Computed values

LaAu2Bi [Fm-3m] by r²SCAN+rVV10 → elastic constant (C11) 95.4 GPa, elastic constant (C12) 82.1 GPa, elastic constant (C44) 29.7 GPa
Y₅As₄P [I4/m, No. 87] by r²SCAN → elastic constant (C11) 180 GPa, elastic constant (C12) 41.1 GPa, elastic constant (C13) 28.2 GPa, elastic constant (C33) 193 GPa, elastic constant (C44) 46.1 GPa, elastic constant (C66) 59.1 GPa
Fe₃Pt₁₃ [Amm2, No. 38] by r²SCAN → elastic constant (C11) 381 GPa, elastic constant (C12) 175 GPa, elastic constant (C13) 186 GPa, elastic constant (C22) 359 GPa, elastic constant (C23) 183 GPa, elastic constant (C33) 375 GPa
Sr2Sn2N [P21/m] by r²SCAN+rVV10 → elastic constant (C11) 104 GPa, elastic constant (C12) 25.2 GPa, elastic constant (C13) 29.6 GPa, elastic constant (C22) 95.6 GPa, elastic constant (C23) 20.0 GPa, elastic constant (C33) 64.4 GPa
IrO₂F [Cc, No. 9] by r²SCAN → elastic constant (C44) 95.1 GPa, elastic constant (C55) 134 GPa, elastic constant (C66) 61.1 GPa, elastic constant (C15) 83.8 GPa, elastic constant (C25) -66.3 GPa, elastic constant (C35) 28.3 GPa
CaAs₂ [Pnma, No. 62] by r²SCAN → elastic constant (C11) 74.1 GPa, elastic constant (C12) 32.9 GPa, elastic constant (C13) 20.8 GPa, elastic constant (C22) 107 GPa, elastic constant (C23) 33.7 GPa, elastic constant (C33) 98.0 GPa
C₁₈H₁₅AgN₄O₄ [P-1, No. 2] by r²SCAN+rVV10 → elastic constant (C45) -2.1 GPa, elastic constant (C46) 2.9 GPa, elastic constant (C56) -3.1 GPa
C₁₈H₁₂N₂O₄ [P-1, No. 2] by r²SCAN+rVV10 → elastic constant (C11) 18.5 GPa, elastic constant (C12) 6.2 GPa, elastic constant (C13) 9.0 GPa, elastic constant (C22) 13.2 GPa, elastic constant (C23) 5.4 GPa, elastic constant (C33) 59.1 GPa
Ti₃TaRu₄ [Pmmm, No. 47] by r²SCAN → elastic constant (C11) 451 GPa, elastic constant (C12) 136 GPa, elastic constant (C13) 137 GPa, elastic constant (C22) 393 GPa, elastic constant (C23) 194 GPa, elastic constant (C33) 391 GPa
C₆H₁₆Br₄N₂Pb [P2₁/c, No. 14] by r²SCAN+rVV10 → elastic constant (C44) 6.7 GPa, elastic constant (C55) 5.1 GPa, elastic constant (C66) 2.0 GPa, elastic constant (C15) 4.0 GPa, elastic constant (C25) -0.6 GPa, elastic constant (C35) -2.9 GPa
Sr₂Au₄ZnGa₃ [P-4m2, No. 115] by r²SCAN → elastic constant (C11) 117 GPa, elastic constant (C12) 39.7 GPa, elastic constant (C13) 73.0 GPa, elastic constant (C33) 98.0 GPa, elastic constant (C44) 25.4 GPa, elastic constant (C66) 11.8 GPa
Ca₂MgN₂ [P2₁/c, No. 14] by r²SCAN → elastic constant (C46) 34.1 GPa
PdRh₂Se₄ [Fd-3m, No. 227] by r²SCAN → elastic constant (C11) 132 GPa, elastic constant (C12) 95.2 GPa, elastic constant (C44) 27.6 GPa
Au₃GeP₇ [P2₁/m, No. 11] by r²SCAN → elastic constant (C44) 38.4 GPa, elastic constant (C55) 34.4 GPa, elastic constant (C66) 61.7 GPa, elastic constant (C15) 15.3 GPa, elastic constant (C25) -13.6 GPa, elastic constant (C35) 4.8 GPa
Ba₂SiO₂S₂ [P2₁/m, No. 11] by r²SCAN → elastic constant (C46) 2.8 GPa
IrGeP [Pmn21] by r²SCAN → elastic constant (C44) 159 GPa, elastic constant (C55) 80.6 GPa, elastic constant (C66) 150 GPa
C₄H₁₂CuN₁₀O₂ [P2₁/c, No. 14] by r²SCAN+rVV10 → elastic constant (C44) 15.2 GPa, elastic constant (C55) 10.5 GPa, elastic constant (C66) 11.3 GPa, elastic constant (C15) -3.2 GPa, elastic constant (C25) -7.9 GPa, elastic constant (C35) -2.0 GPa
NiB₁₂H₁₂ [C2/c, No. 15] by r²SCAN+rVV10 (remark: elastically unstable) → elastic constant (C11) 161 GPa, elastic constant (C12) 2.1 GPa, elastic constant (C13) 3.4 GPa, elastic constant (C22) 18.7 GPa, elastic constant (C23) 5.3 GPa, elastic constant (C33) 16.7 GPa
PdPtF₆ [R-3, No. 148] by r²SCAN → elastic constant (C11) 64.1 GPa, elastic constant (C12) 19.1 GPa, elastic constant (C13) 38.8 GPa, elastic constant (C33) 76.7 GPa, elastic constant (C44) 39.2 GPa, elastic constant (C14) -17.1 GPa
Nb₂V₅W₄ [P-1, No. 2] by r²SCAN → elastic constant (C11) 317 GPa, elastic constant (C12) 189 GPa, elastic constant (C13) 190 GPa, elastic constant (C22) 300 GPa, elastic constant (C23) 190 GPa, elastic constant (C33) 303 GPa
RbSr₂Nb₃O₁₀ [P4/mmm, No. 123] by r²SCAN → elastic constant (C11) 284 GPa, elastic constant (C12) 41.5 GPa, elastic constant (C13) 51.9 GPa, elastic constant (C33) 114 GPa, elastic constant (C44) 5.8 GPa, elastic constant (C66) 72.5 GPa
CaMn4P2 [Cmmm] by r²SCAN → elastic constant (C11) 147 GPa, elastic constant (C12) 55.6 GPa, elastic constant (C13) 19.9 GPa, elastic constant (C22) 87.8 GPa, elastic constant (C23) 39.8 GPa, elastic constant (C33) 163 GPa
C₅H₉NO₂PbS [P2₁, No. 4] by r²SCAN+rVV10 → elastic constant (C44) 8.0 GPa, elastic constant (C55) 11.1 GPa, elastic constant (C66) 10.7 GPa, elastic constant (C15) -4.8 GPa, elastic constant (C25) 3.1 GPa, elastic constant (C35) -2.1 GPa
Zr₇Te [Fm-3m, No. 225] by r²SCAN → elastic constant (C11) 119 GPa, elastic constant (C12) 84.3 GPa, elastic constant (C44) 57.5 GPa
BaMn(PO₄)F₂ [P2₁/c, No. 14] by r²SCAN+U → elastic constant (C46) -13.9 GPa
Mn₂RhIr₆ [C2/m, No. 12] by r²SCAN → elastic constant (C11) 429 GPa, elastic constant (C12) 180 GPa, elastic constant (C13) 192 GPa, elastic constant (C22) 442 GPa, elastic constant (C23) 205 GPa, elastic constant (C33) 451 GPa
SrIr₄B₄ [P4₂/n, No. 86] by r²SCAN → elastic constant (C11) 310 GPa, elastic constant (C12) 149 GPa, elastic constant (C13) 200 GPa, elastic constant (C33) 381 GPa, elastic constant (C44) 93.4 GPa, elastic constant (C66) 106 GPa
TaRhPt₄ [C2/m, No. 12] by r²SCAN → elastic constant (C46) -30.9 GPa
Mg3Pd2Ga9 [Immm] by r²SCAN → elastic constant (C11) 134 GPa, elastic constant (C12) 66.1 GPa, elastic constant (C13) 58.1 GPa, elastic constant (C22) 148 GPa, elastic constant (C23) 39.4 GPa, elastic constant (C33) 139 GPa
BaSr4Ca [C2/m] by r²SCAN → elastic constant (C11) 29.8 GPa, elastic constant (C12) 1.2 GPa, elastic constant (C13) 5.6 GPa, elastic constant (C22) 26.5 GPa, elastic constant (C23) 8.0 GPa, elastic constant (C33) 21.5 GPa
Na₂SnTeO₆ [P2₁/c, No. 14] by r²SCAN → elastic constant (C46) -1.8 GPa
Ca8Sb5Te [I-4] by r²SCAN+rVV10 → elastic constant (C11) 85.4 GPa, elastic constant (C12) 22.5 GPa, elastic constant (C13) 21.6 GPa, elastic constant (C33) 84.6 GPa, elastic constant (C44) 18.9 GPa, elastic constant (C66) 20.5 GPa